Calculated properties

Q: What does r2SCAN give for a H interstitial defect neighboring Sb at a substitutional site in diamond cubic silicon [#227] (charge 0, C3v symmetry, local vibrational mode: the 2nd highest of 2, a bend or wag of H across its bond to Si, 2-fold degenerate)?
A: The isotope shift of the harmonic wavenumber (D in place of the defect's H) is -227.8 cm-1 and the harmonic H/D wavenumber ratio (D in place of the defect's H) is 1.395.

Task: estimate the RPA@PBEsol//r²SCAN+rVV10 result for the reaction HF(g) → HF(surface, split or whole) on hydroxylated (0001) surface of α-quartz SiO₂, initially with 9.7 geminal silanol groups nm⁻², after adsorbing 5.6 HF nm⁻² (lateral cell area of 1.44 nm²) (remark: not checked against measurements).
Answer: mean reaction energy (from zero up to this coverage) -0.59 eV

Task: estimate the optB88-vdW//rev-vdW-DF2 result for the reaction cyclo[CCHCHCHCHCH]* → cyclo[CCCHCHCHCH]* + H* on Ru(10-15) (remark: the same calculation in rev-vdW-DF2 missed its lab check).
Answer: activation barrier from the adsorbed reactant 0.82 eV

Q: What does r²SCAN with semicore states give for a Ga atom (bonded to 4 O at 1.81 to 1.91 Å) in non-crystalline InGaZnO₄ (defect-free, melt-quenched sample 8) (remark: such values missed their lab check; a learned potential made the glass)?
A: The quadrupole coupling C_Q of ⁷¹Ga is -21.8 MHz.

Task: estimate the PBEsol result for a F interstitial defect in zincblende aluminum arsenide (in the lowest-lying minimum on its diffusion path) (remark: not checked against measurements).
Answer: relaxation volume (charge -1, Fermi level at the valence band top) 3.7 Å³ and relaxation volume (charge -1, Fermi level at the conduction band bottom) 7.5 Å³

Q: What does r²SCAN ΔSCF on r²SCAN+rVV10 geometries give for a C atom (in C3H9Si; bonded to 3 H and Si; one of 3 alike) of reacted SiMe3(NHSiMe3) (split into C3H9Si (on O) and C3H10NSi (on Hf)) on clean m-HfO₂(1̄11) (adsorption density 0.76 nm⁻²) (remark: its lab check passed, but had no case like this; other products may be lower)?
A: The core-level C 1s binding energy (from the vacuum level of the adsorbate-free surface, calibrated to one measured line) is 289.52 eV.

Q: What does optB88-vdW//rev-vdW-DF2 give for CH₂C(OH)CHCO adsorbed on the Rh (111) facet (remark: the same calculation in rev-vdW-DF2 missed its lab check)?
A: The adsorption energy (negative if bound) is -2.94 eV and the formation energy (against CH4(g), H2O(g) and H2(g)) is 3.96 eV.

Task: estimate the LDA on r²SCAN+rVV10 geometries result for an unsupported 8-cation-layer Hf₀.₅Zr₀.₅O₂ (1̄01) slab cleaved from the monoclinic P21/c phase (alternating Hf and Zr planes, 1 × (2 N substituted for 3 O) per 35 Å² cell on each surface) (remark: not checked against measurements).
Answer: surface energy (mean of both faces, relative to the crystal and free NH3 and H2O at 0 K) 3.67 J/m2, energy relative to the bulk monoclinic (P21/c) phase and free NH3 and H2O at 0 K 1002.5 meV per cation, energy change from the bare film (per 3 O replaced by 2 N, taking up NH3 and giving off H2O, negative if favorable) 4.569 eV and magnitude of the difference between its faces' vacuum levels 0.01 eV

Task: estimate the r²SCAN+rVV10//rev-vdW-DF2 result for the reaction SiBr(CH3)3* → Si(CH3)3* + Br* on Mo(110) (remark: the same calculation in rev-vdW-DF2 missed its lab check).
Answer: activation barrier from the adsorbed reactant 0.27 eV and energy of the transition state relative to the gas-phase reactant -0.67 eV

Q: What does HSE06 give for Os on Ga's site in wurtzite GaN [P63mc] (net spin 2 μB at charge +3 and 1 μB at charge +2) (remark: such energies were too low in their lab check)?
A: The vertical emission energy if radiative (electron capture at charge +3) is 2.28 eV and the vertical photoionization energy (hole release from charge +3) is 0.93 eV.

Q: What does ωB97M-V//ωB97X-D3(BJ) give for the gas-phase dissociative ionization e⁻ + RhFCl → RhCl + F⁺ + 2 e⁻ (remark: not checked against measurements)?
A: The thermochemical threshold energy at 0 K is 21.35 eV.

Q: What does rev-vdW-DF2 give for atomic H adsorbed on Al-terminated θ-CuAl2(001) precovered with 4.1 CH3 per nm² (simulation cell of 1.46 nm² in the surface plane) (remark: the surface itself rearranges)?
A: The net Bader charge on the adsorbate is -0.82 e, the work function change on adsorption is -0.01 eV and the highest harmonic wavenumber of the adsorbate is 1672 cm-1.

Q: What does a collision-limit estimate on ωB97M-V//PBE0-D3(BJ) with Lindemann falloff give for the gas-phase reaction Zn(N(CH3)2)(C2H5) → Zn(C2H5) + N(CH3)2 (remark: not checked against measurements)?
A: The log10 of an upper bound on the rate constant in s⁻¹ (300 °C, in 100 Pa of N2) is -7.0.

Task: estimate the PBE0-D3(BJ)//ωB97X-D3(BJ) result for the gas-phase EI fragmentation pathway Mo(CO)₅(OH₂) + e⁻ → [Mo(CO)₄(OH₂)]⁺ + CO + 2e⁻ (remark: not checked against measurements).
Answer: thermochemical threshold energy at 0 K 9.03 eV

Task: estimate the r²SCAN+rVV10//rev-vdW-DF2 result for SiH3 adsorbed on Ni(111) (remark: the same calculation in rev-vdW-DF2 missed its lab check).
Answer: formation energy (against SiH4(g) and H2(g)) -1.86 eV

Q: What does ωB97M-V//ωB97X-D3(BJ) give for the gas-phase electron-impact dissociative ionization Co(SiCl₃)(CO)₂ + e⁻ → Co(SiCl₃)(CO)⁺ (rearranged) + CO + 2e⁻ (remark: not checked against measurements; a ground state's spin is unsure)?
A: The thermochemical threshold energy at 0 K is 8.34 eV.